{"compound": "4H-SiC", "space_group": "P63mc", "system": "C on Si's site next to F on C's site, on the hexagonal site of Si and the quasi-cubic site of C, net spin 0 μB at charge +3 and 1 μB at charge +2, in a metastable form at charge +3", "method": "HISS", "remark": "such barriers missed their lab check, and real ones can be far lower", "classical activation energy for hole capture at charge +2, from the CC diagram [eV]": 0.23, "ΔE_b for h⁺ capture (Marcus), initial charge state +2 [eV]": 0.25}